First-principles data

a single Au adatom at a B step (with a triangular microfacet) of Co(0001) by transition-state theory on RPBE (remark: the same calculation in r2SCAN+rVV10 missed its lab check on barriers) → Γ$_{edge}$ per path for hops along the step foot at 25 °C 1.2e+06 s⁻¹, Γ$_{edge}$ per path for hops along the step foot at 100 °C 1.9e+07 s⁻¹, Γ$_{edge}$ per path for hops along the step foot at 250 °C 4.5e+08 s⁻¹, Γ$_{edge}$ per path for hops along the step foot at 400 °C 2.5e+09 s⁻¹
stepped Nb(110) surface with a single Ag adatom at a close-packed step by transition-state theory on r2SCAN+rVV10 with PBEsol's prefactor (remark: this method missed its lab check on barriers; the program warned about an electronic state; the slab's magnetism may be an artefact) → Γ$_{edge}$ per path for hops along the step foot at 25 °C 4.6e+07 s⁻¹, Γ$_{edge}$ per path for hops along the step foot at 100 °C 3.8e+08 s⁻¹, Γ$_{edge}$ per path for hops along the step foot at 250 °C 4.1e+09 s⁻¹, Γ$_{edge}$ per path for hops along the step foot at 400 °C 1.6e+10 s⁻¹
stepped Mo(110) surface with a single Zr adatom at a close-packed step by transition-state theory on RPBE with r2SCAN+rVV10's prefactor (remark: the same calculation in r2SCAN+rVV10 missed its lab check on barriers) → Γ$_{edge}$ per path for hops along the step foot at 25 °C 53000 s⁻¹, Γ$_{edge}$ per path for hops along the step foot at 100 °C 1.8e+06 s⁻¹, Γ$_{edge}$ per path for hops along the step foot at 250 °C 1e+08 s⁻¹, Γ$_{edge}$ per path for hops along the step foot at 400 °C 9.7e+08 s⁻¹
a single Cu adatom at an A step (with a square microfacet) of Hf(0001) by transition-state theory on PBEsol (remark: the same calculation in r2SCAN+rVV10 missed its lab check on barriers) → Γ$_{edge}$ per path for hops along the step foot at 25 °C 110000 s⁻¹, Γ$_{edge}$ per path for hops along the step foot at 100 °C 3.4e+06 s⁻¹, Γ$_{edge}$ per path for hops along the step foot at 250 °C 1.7e+08 s⁻¹, Γ$_{edge}$ per path for hops along the step foot at 400 °C 1.5e+09 s⁻¹
one Bi adatom at the A step of Au(111), the step with a square microfacet by transition-state theory on RPBE with r2SCAN+rVV10's prefactor (remark: the same calculation in r2SCAN+rVV10 missed its lab check on barriers) → Γ$_{edge}$ per path for hops along the step foot at 25 °C 16000 s⁻¹, Γ$_{edge}$ per path for hops along the step foot at 100 °C 690000 s⁻¹, Γ$_{edge}$ per path for hops along the step foot at 250 °C 5e+07 s⁻¹, Γ$_{edge}$ per path for hops along the step foot at 400 °C 5.4e+08 s⁻¹
stepped V(110) surface with a single Mn adatom at a close-packed step by transition-state theory on r2SCAN+rVV10 with PBEsol's prefactor (remark: this method missed its lab check on barriers; functionals disagree on its spin) → Γ$_{edge}$ per path for hops along the step foot at 25 °C 2.5e+09 s⁻¹, Γ$_{edge}$ per path for hops along the step foot at 100 °C 1.1e+10 s⁻¹, Γ$_{edge}$ per path for hops along the step foot at 250 °C 6.3e+10 s⁻¹, Γ$_{edge}$ per path for hops along the step foot at 400 °C 1.6e+11 s⁻¹